Simulation summary

## monoclinic ScYGe4 (#13)
HISS results
average DOS within approximately ±0.4 eV of the Fermi level: 0.309 states/eV per atom

## trigonal Cu5Ag4 (#156)
LAK results
average DOS within approximately ±0.4 eV of the Fermi level: 0.283 states/eV per atom

## triclinic Sr2GeAsSb (#2), Au-for-Ge substitution, 1 of 6 replaced
SG4 results
average DOS within approximately ±0.4 eV of the Fermi level: 0.224 states/eV per atom

## PdNi7Ge2Si6 (Pm), neutral Ge-on-Ni antisite (next to 2 Ni, 2 Pd and 6 Si), 32-atom cell
DFT-r2SCAN results
average DOS within approximately ±0.4 eV of the Fermi level: 0.340 states/eV per atom